C2/m β-Ga₂O₃ with 2.78% Br-for-O substitution (1.6×10²¹ dopants per cm³), periodic array of neutral dopants, site beside 3 Ga (1 of them tetrahedral), at the undoped r2SCAN lattice, site symmetry m by DFT-r2SCAN (remark: not checked against measurements; forms that distort the whole host were lower) → average bond length around Br 2.442 Å, shortest bond length around Br 2.438 Å, d_max(Br–NN) 2.451 Å, Br offset from the regular lattice position 0.46 Å, avg. NN bond length of the replaced host atom (undoped) 1.909 Å
SnO₂ (P42/mnm) doped on the O site at an atomic ratio Br/(Br+O) of 3.12% (1.7×10²¹ cm⁻³), periodic array of neutral dopants, at the undoped r2SCAN lattice, site symmetry m by DFT-r2SCAN (remark: not checked against measurements; another form is close in energy, and other methods may prefer it) → average bond length around Br 2.467 Å, shortest bond length around Br 2.429 Å, d_max(Br–NN) 2.486 Å, Br offset from the regular lattice position 0.42 Å, avg. NN bond length of the replaced host atom (undoped) 2.064 Å, average linear lattice expansion if the cell were free to relax 1.266 %